{"compound": "Mo2NiB2 (molybdenum nickel boride)", "space_group": "Immm", "system": "(010)-oriented surface, no spin", "method": "PBEsol", "work function φ [eV]": 5.20}
{"compound": "tetradymite (Bi14S8Te13)", "method": "HSE06", "computed band-gap energy [eV]": 0.83}